Simulation summary

When a substrate-free ZrO$_{2}$ film with a thickness of 6 cation layers, cut parallel to the (001) plane of the polar Pca21 crystal (polar axis c, 1×2 cell, with 2 × (OH⁻ added on the positive face and H⁺ added on the negative face), doped with 1 Al for Zr and 1 interstitial H per 53 Å² cell, dopants in the outermost cation layer at the polarization's negative face) is calculated with LDA on r2SCAN+rVV10 geometries (remark: the same calculation in r2SCAN+rVV10 missed its lab check), the energy change on moving Al from the slab center to the given site (negative if downhill) is -1.337 eV per Al. We ran PBEsol on r2SCAN+rVV10 geometries on a slab model of the monoclinic HfO$_{2}$ ($\bar{1}$11) surface (P21/c, free-standing, 6 cation layers) (2×1 cell, bare, doped with 2 Al for Hf and 1 O vacancy per 87 Å² cell, dopants in the second cation layer) (remark: the same calculation in r2SCAN+rVV10 missed its lab check) and found that its energy change on moving Al from the slab center to the given site (negative if downhill) is -0.195 eV per Al.